DFT results

With r2SCAN+rVV10, we obtain for BiSiSe₂ (space group R3̄m, No. 166) a spin polarisation of the current, negative for the minority spin of 0.00 %, a root-mean-square Fermi velocity of 8.33 10⁵ m/s, a lowest plasma frequency of any direction of 4.23 eV, a resistivity times mean free path of 18.2 10⁻¹⁶ Ω m², a resistivity times mean free path, along the best axis of 16.1 10⁻¹⁶ Ω m² and a resistivity times mean free path, along the worst axis of 24.5 10⁻¹⁶ Ω m².